{"compound": "tetragonal BiSrS2F", "space_group": "No. 129", "method": "r²SCAN+rVV10", "electrons per atom (filled shells, F 2p)": 5.8, "band centre from the valence band top (filled shells, F 2p) [eV]": -4.23}
{"compound": "hexagonal Hf6BBi2", "space_group": "No. 189", "method": "r²SCAN", "electrons per atom (filled shells, Hf 5d)": 3.1, "band centre from the Fermi level (filled shells, Hf 5d) [eV]": -2.12, "electrons per atom (filled shells, B 2p)": 2.6, "band centre from the Fermi level (filled shells, B 2p) [eV]": -2.96, "electrons per atom (filled shells, Bi 6s)": 1.5, "band centre from the Fermi level (filled shells, Bi 6s) [eV]": -12.33}
{"compound": "triclinic C14H14CdN2O5", "space_group": "No. 2", "method": "r²SCAN+rVV10", "electrons per atom (filled shells, N 2p)": 3.5, "band centre from the valence band top (filled shells, N 2p) [eV]": -3.75, "electrons per atom (filled shells, H 1s)": 0.6, "band centre from the valence band top (filled shells, H 1s) [eV]": -5.00, "electrons per atom (filled shells, Cd 4d)": 10, "band centre from the valence band top (filled shells, Cd 4d) [eV]": -5.98}
{"compound": "orthorhombic AgCs2ClF8", "space_group": "No. 71", "method": "r²SCAN", "electrons per atom (filled shells, Cs 5p)": 6.0, "band centre from the valence band top (filled shells, Cs 5p) [eV]": -5.03, "electrons per atom (filled shells, Ag 4d)": 8.9, "band centre from the valence band top (filled shells, Ag 4d) [eV]": -3.42, "electrons per atom (filled shells, Cl 3p)": 3.5, "band centre from the valence band top (filled shells, Cl 3p) [eV]": -4.34}
{"compound": "hexagonal Au3Cu3Mn", "space_group": "No. 176", "method": "r²SCAN", "electrons per atom (filled shells, Mn 3d)": 5.5, "band centre from the Fermi level (filled shells, Mn 3d) [eV]": -3.44, "electrons per atom (filled shells, Cu 3d)": 9.8, "band centre from the Fermi level (filled shells, Cu 3d) [eV]": -2.74, "electrons per atom (filled shells, Au 5d)": 9.7, "band centre from the Fermi level (filled shells, Au 5d) [eV]": -4.84}
{"compound": "tetragonal Al4Pd5Sc", "space_group": "No. 123", "method": "r²SCAN", "electrons per atom (filled shells, Sc 3d)": 1.8, "band centre from the Fermi level (filled shells, Sc 3d) [eV]": -2.20, "electrons per atom (filled shells, Pd 4d)": 9.3, "band centre from the Fermi level (filled shells, Pd 4d) [eV]": -4.03, "electrons per atom (filled shells, Al 3p)": 2.2, "band centre from the Fermi level (filled shells, Al 3p) [eV]": -4.24}
{"compound": "monoclinic Pt4La3Ge6", "space_group": "No. 11", "method": "r²SCAN", "electrons per atom (filled shells, Ge 4s)": 1.4, "band centre from the Fermi level (filled shells, Ge 4s) [eV]": -8.83, "electrons per atom (filled shells, Ge 4p)": 2.7, "band centre from the Fermi level (filled shells, Ge 4p) [eV]": -3.37}
{"compound": "rhombohedral VGaIn2O6", "space_group": "No. 146", "method": "r²SCAN+U", "electrons per atom (filled shells, In 5s)": 0.5, "band centre from the valence band top (filled shells, In 5s) [eV]": -6.40, "electrons per atom (filled shells, In 5p)": 0.7, "band centre from the valence band top (filled shells, In 5p) [eV]": -4.73, "electrons per atom (filled shells, Ga 4s)": 0.5, "band centre from the valence band top (filled shells, Ga 4s) [eV]": -7.30}
{"compound": "CsKCd2As2", "space_group": "P4mm", "method": "r²SCAN+rVV10", "electrons per atom (filled shells, Cs 5p)": 5.9, "band centre from the valence band top (filled shells, Cs 5p) [eV]": -9.57, "electrons per atom (filled shells, K 3p)": 6.0, "band centre from the valence band top (filled shells, K 3p) [eV]": -15.11, "electrons per atom (filled shells, Cd 4d)": 10, "band centre from the valence band top (filled shells, Cd 4d) [eV]": -8.77}
{"compound": "hexagonal In5IrLa3", "space_group": "No. 189", "method": "r²SCAN", "electrons per atom (filled shells, In 5s)": 1.1, "band centre from the Fermi level (filled shells, In 5s) [eV]": -5.65, "electrons per atom (filled shells, In 5p)": 2.1, "band centre from the Fermi level (filled shells, In 5p) [eV]": -2.23}
{"compound": "orthorhombic NiZrSi2", "space_group": "No. 71", "method": "r²SCAN", "electrons per atom (filled shells, Zr 4d)": 3.3, "band centre from the Fermi level (filled shells, Zr 4d) [eV]": -3.06, "electrons per atom (filled shells, Ni 3d)": 8.9, "band centre from the Fermi level (filled shells, Ni 3d) [eV]": -3.29, "electrons per atom (filled shells, Si 3p)": 2.9, "band centre from the Fermi level (filled shells, Si 3p) [eV]": -4.43}
{"compound": "monoclinic GaNiLa4", "space_group": "No. 11", "method": "r²SCAN", "electrons per atom (filled shells, Ga 4s)": 1.2, "band centre from the Fermi level (filled shells, Ga 4s) [eV]": -5.71, "electrons per atom (filled shells, Ga 4p)": 2.2, "band centre from the Fermi level (filled shells, Ga 4p) [eV]": -1.11}
{"compound": "monoclinic AcYRb2S4", "space_group": "No. 10", "method": "r²SCAN+rVV10", "electrons per atom (filled shells, Rb 4p)": 6.0, "band centre from the valence band top (filled shells, Rb 4p) [eV]": -9.95, "electrons per atom (filled shells, Y 4d)": 1.6, "electrons per atom (filled shells, Ac 6d)": 1.8, "electrons per atom (filled shells, Ac 5f)": 0.5, "band centre from the valence band top (filled shells, Ac 5f) [eV]": -2.11}
{"compound": "monoclinic Ba3Sc2P4O16", "space_group": "No. 14", "method": "r²SCAN", "electrons per atom (filled shells, Ba 5p)": 5.9, "band centre from the valence band top (filled shells, Ba 5p) [eV]": -10.33, "electrons per atom (filled shells, Sc 3d)": 1.1, "band centre from the valence band top (filled shells, Sc 3d) [eV]": -3.25, "electrons per atom (filled shells, P 3p)": 1.0, "band centre from the valence band top (filled shells, P 3p) [eV]": -4.68}
{"compound": "rhombohedral Rb8OBr3Cl3", "space_group": "No. 166", "method": "r²SCAN+rVV10", "electrons per atom (filled shells, Rb 4p)": 6.0, "band centre from the valence band top (filled shells, Rb 4p) [eV]": -11.11, "electrons per atom (filled shells, O 2p)": 5.4, "band centre from the valence band top (filled shells, O 2p) [eV]": 0.00, "electrons per atom (filled shells, Br 4p)": 5.8, "band centre from the valence band top (filled shells, Br 4p) [eV]": -2.97}
{"compound": "monoclinic C11H13NO", "space_group": "No. 4", "method": "r²SCAN+rVV10", "electrons per atom (filled shells, C 2p)": 2.8, "band centre from the valence band top (filled shells, C 2p) [eV]": -4.41, "electrons per atom (filled shells, H 1s)": 0.7, "band centre from the valence band top (filled shells, H 1s) [eV]": -5.60, "electrons per atom (filled shells, O 2p)": 4.7, "band centre from the valence band top (filled shells, O 2p) [eV]": -3.04}
{"compound": "triclinic C25H27N3O4", "space_group": "No. 1", "method": "r²SCAN+rVV10", "electrons per atom (filled shells, C 2p)": 2.8, "band centre from the valence band top (filled shells, C 2p) [eV]": -4.39, "electrons per atom (filled shells, H 1s)": 0.7, "band centre from the valence band top (filled shells, H 1s) [eV]": -5.20, "electrons per atom (filled shells, O 2p)": 4.5, "band centre from the valence band top (filled shells, O 2p) [eV]": -3.39}
{"compound": "tetragonal AcOBr", "space_group": "No. 129", "method": "r²SCAN", "electrons per atom (filled shells, Br 4p)": 5.3, "band centre from the valence band top (filled shells, Br 4p) [eV]": -1.54}
{"compound": "struvite-type TlMgPO4·6H2O", "method": "r²SCAN+rVV10", "electrons per atom (filled shells, P 3p)": 1.1, "band centre from the valence band top (filled shells, P 3p) [eV]": -4.38, "electrons per atom (filled shells, O 2p)": 5.1, "band centre from the valence band top (filled shells, O 2p) [eV]": -3.17}
{"compound": "orthorhombic AuBaSF", "space_group": "No. 67", "method": "r²SCAN", "electrons per atom (filled shells, Ba 5p)": 6.0, "band centre from the valence band top (filled shells, Ba 5p) [eV]": -12.74, "electrons per atom (filled shells, Au 5d)": 9.6, "band centre from the valence band top (filled shells, Au 5d) [eV]": -3.69, "electrons per atom (filled shells, S 3p)": 5.0, "band centre from the valence band top (filled shells, S 3p) [eV]": -2.98}
{"compound": "MgPd3Zn2", "space_group": "P4/mmm", "method": "r²SCAN", "electrons per atom (filled shells, Pd 4d)": 9.6, "band centre from the Fermi level (filled shells, Pd 4d) [eV]": -3.34, "electrons per atom (filled shells, Zn 3d)": 10, "band centre from the Fermi level (filled shells, Zn 3d) [eV]": -7.50}
{"compound": "hexagonal In3Ni2La3", "space_group": "No. 189", "method": "r²SCAN", "electrons per atom (filled shells, In 5s)": 1.2, "band centre from the Fermi level (filled shells, In 5s) [eV]": -5.37, "electrons per atom (filled shells, In 5p)": 2.0, "band centre from the Fermi level (filled shells, In 5p) [eV]": -1.89}
{"compound": "Ba2ZnBiSb", "space_group": "Cmc21", "method": "r²SCAN+rVV10", "electrons per atom (filled shells, Ba 5p)": 6.0, "band centre from the valence band top (filled shells, Ba 5p) [eV]": -13.67, "electrons per atom (filled shells, Zn 3d)": 10, "band centre from the valence band top (filled shells, Zn 3d) [eV]": -7.15, "electrons per atom (filled shells, Bi 6s)": 1.8, "band centre from the valence band top (filled shells, Bi 6s) [eV]": -10.24}
{"compound": "Mg5In4", "space_group": "I4/mmm", "method": "r²SCAN", "electrons per atom (filled shells, In 5s)": 1.5, "band centre from the Fermi level (filled shells, In 5s) [eV]": -5.27, "electrons per atom (filled shells, In 5p)": 2.7, "band centre from the Fermi level (filled shells, In 5p) [eV]": -3.05}